Calculated properties

r2SCAN-D4/SMD//B3LYP-D4 run on the aqueous cleavage of the Ta-O bond of TaO(OH)2-OTaO(OH)2 (a cluster model of Ta2O5) by two HF, 3 further explicit waters, etchant at 1 mol/L, its parts already together, a path on which the metal first binds the new group (remark: this method missed its lab check; the metal has fewer neighbors than in many solids, so may react far more easily than its film; the metal may hold too few waters; ωB97M-V's barriers on metals are below measured ones; forms with a further bridge, which can be much lower, were left out) finished: overall free-energy barrier ΔG‡ (25 °C, largest climb from the reactants or any earlier minimum) = 68.3 kJ mol⁻¹, log10 of the Eyring rate constant per bond (s⁻¹) at 25 °C and 1 M preassociated etchant = 0.8